DFT (r2SCAN) run on amorphous indium-gallium oxide (2:1 In:Ga), O atom (bonded to 1 In and 2 Ga; 2.98 Å from the defect) at interstitial H (charge -1; as H on metal; nearest metals In at 1.8 Å, In at 1.8 Å, Ga at 3.0 Å, Ga at 3.1 Å and In at 3.3 Å) (remark: such values missed their lab check; a learned potential made the glass; usually not the lowest form at this charge) finished: electric quadrupole coupling constant C_Q of the O-17 nucleus = 5.54 MHz, electric-field-gradient (EFG) asymmetry η = 0.18
RPBE at r2SCAN's lattice run on A-lanthanum oxide, defect pair of a La vacancy and a Si dopant on a La site (VLa–SiLa), charge -2, C1 but nearly Cs symmetry, local vibrational mode: the 2nd highest of 5, mainly a stretch of O-Si (remark: its lab check passed, but had no case like this) finished: harmonic frequency ω = 803 cm-1
DFT (LDA) run on perovskite (SrZrO3)_8 cell with 1 H inserted interstitially and Y occupying 1 of the Zr positions, lowest in energy of the arrangements tried, cell shape and volume relaxed, space group P1 (remark: not checked against measurements) finished: calculated band gap = 3.52 eV
r2SCAN+rVV10 run on diamond(111), with one H on each top C atom, after adsorbing 18.3 O per nm², 0.88 nm² cell finished: average Bader charge, before surface modification, on surface C atoms that receive 1 added O = 0.02 e, mean net atomic charge (Bader) after modification, surface C with 1 added O neighbours = 0.52 e, ⟨d(C–C)⟩ of the intact back bonds before modification for surface C bonded to 1 of the added O atoms = 1.532 Å, mean d(C–C) of intact back bonds, post-modification, surface C with 1 added O = 1.540 Å